* monoclinic silver diphosphide (space group #14), -1% equibiaxial strain in (100): DSH theoretical minimum direct band gap 1.285 eV
* famatinite (Cu3SbS4), uniaxial ε_[100] = +2%, ε_⊥ = 0: mBEEF electronic density of states near the Fermi level (within about 0.2 eV) 0.181 states/eV per atom